Simulation summary

With r²SCAN, we obtain for TaWN2 (space group P-6m2) an electronic density of states near the Fermi level (within about 0.2 eV) of 0.407 states/eV per atom and an average band velocity magnitude at EF of 5.540 10⁵ m/s.